Computed values

NaYPt6Ag2B2 (P6/mmm) was studied in DFT (r2SCAN), where its magnetic moment per atom equals 0.00 μB per atom.

ordered In0.75Ga0.25N (Pmn21) was studied in QSGW, where its calculated bandgap equals 1.76 eV.

Within r2SCAN+rVV10, Ca3 Ge2 Li4 N6 (C2/m) is found to have a ΔEf of -0.88 eV/atom.

Within DFT (r2SCAN), the (110) surface of ZnWO4 (P-43m) is found to have a surface energy γ of 0.68 J/m^2.

Hg1 Na3 O12 Ru4 (R3) was studied in DFT (r2SCAN) (remark: the magnetic order is undecided), where its magnetic moment per atom equals 0.02 μB per atom.

F24 Mo3 Se1 (Fm-3m) was studied in r2SCAN+D3, where its magnetic moment per atom equals 0.00 μB per atom.

C2 W1 Y1 (101) (Pnma) was studied in DFT (r2SCAN), where its surface energy γ equals 1.90 J/m^2.

Fe3 Hg3 Ti4 (P4/mmm) was studied in DFT (r2SCAN), where its ΔEf equals -0.11 eV/atom.

Ba3SnP3 (P21/c) was studied in hybrid DFT (HSE06), where its calculated Eg (direct) equals 1.39 eV.

Within r2SCAN+rVV10, Ba1 Cu1 Pd1 (Imma) is found to have a K0 of 72 GPa.

Heusler Pd2TiIn (211) was studied in DFT (r2SCAN), where its vacuum work function equals 4.15 eV.

Within r2SCAN, harmonic, Sc9Co4Ga2Si (P4/mmm) is found to have a lowest optical phonon frequency ω_opt(Γ) in r2SCAN (< 0 if imaginary) of 86 cm^-1, a maximum Γ-point phonon frequency ω_max (r²SCAN, no non-analytic term correction) of 287 cm^-1, a lowest cell-doubling phonon frequency (r2SCAN, negative if imaginary) of 37 cm^-1, a wavenumber of the largest imaginary mode at the r²SCAN level (written as negative, 0 if absent) of 0 cm^-1, a highest frequency in the r²SCAN phonon dispersion of 294 cm^-1 and an avg. phonon freq. (DFT, r2SCAN) of 178 cm^-1.

As16 Cu2 Mo1 Sn7 Zn6 (P-4) was studied in r2SCAN+rVV10, where its rigidity modulus equals 24 GPa and its E equals 65 GPa.

Bi16 I6 Pt11 (P4212) was studied in r2SCAN+rVV10, where its magnetic moment per atom equals 0.00 μB per atom.

Cu2 La2 O35 Pd2 Sr13 Ti6 (010) (Cm) (on: anion) was studied in DFT (r2SCAN), where its E_ads(H) on an anion equals -1.55 eV.

Within hybrid DFT (HSE06), Ca3 Pb1 S4 (P21/m) is found to have a calculated Eg (direct) of 3.40 eV and a bandgap calculated with spin–orbit coupling (SOC) of 2.93 eV.

Hf1 O1 S1 (P213) was studied in hybrid DFT (HSE06), where its calculated Eg (direct) equals 4.78 eV and its bandgap calculated with spin–orbit coupling (SOC) equals 3.88 eV.

Within hybrid DFT (HSE06), B14 Mg6 O30 S1 (R3) is found to have a calculated bandgap of 6.56 eV.

Within the study of adsorption in HSE06+D4 (starting from r2SCAN+rVV10's structures), the (001) surface of CuInHfS4 (Imma) (slab: large) is found to have a ΔE_ads(CO) at the HSE06-D4 level of -1.35 eV.

Ni1 Te3 (02-21) (P-3m1) (spin-unpolarized) was studied in r2SCAN+rVV10, where its surface energy γ equals 0.38 J/m^2.

Cu3 P1 S2 Se2 (Pmn21) was studied in DD-RSH-CAM with spin-orbit coupling, where its calculated DD-RSH-CAM minimum direct gap minus fundamental gap equals 0.18 eV.

Within r2SCAN+rVV10, As1 Ge1 O6 Tl1 (P2/m) is found to have a ΔEf of -1.44 eV/atom.

Al2 N4 Sn1 Zn1 (I-4) was studied in DFT (r2SCAN), where its K0 equals 182 GPa.

Within r2SCAN+rVV10, ordered Rb0.5Li0.5CaI3 (P-1) is found to have a K0 of 17 GPa.

anti-Ruddlesden–Popper Ca4As2O (110) was studied in r2SCAN+rVV10, where its surface energy γ equals 0.93 J/m^2.

Ba7 Bi1 Cu4 Ir4 O24 (P1) was studied in r2SCAN+U, where its average volume per atom equals 13.4 A^3/atom.

The (010) surface of La2Ni2Cu (Cmcm) was studied in RPBE, where its RPBE molecular adsorption energy of N2 equals -0.75 eV.

In5 Ta18 Tl1 W12 (Pmm2) was studied in DFT (r2SCAN), where its mass density equals 15.32 g/cm^3, its signed distance to the hull of all other phases (positive above) equals 31 meV atom⁻¹, its cohesive energy (E_coh) equals 7.07 eV/atom and its Fermi-level density of states equals 0.77 per eV per atom.

Co4GeSi7 (P-43m) was studied in DFT (r2SCAN), where its ΔEf equals -0.34 eV/atom.

Within DFT (r2SCAN), NiAs-type BaO is found to have a ΔEf of -2.74 eV/atom. In experiments on BaO (NaCl type, Fm-3m), the formation enthalpy is -553.5 kJ/mol, or -2.868 eV/atom (298 K).

Ti2GaAl4Si (Cmmm) was studied in DFT (PBEsol), where its rigidity modulus equals 97 GPa and its E equals 228 GPa.

Within r2SCANh, Be2 Mg1 Po5 Zn2 (C2) is found to have a ΔEf of -0.38 eV/atom.